We ran PBEsol on ErZrTi₂P₂ in I4mm and found that its mean atomic volume is 17 Å3/atom.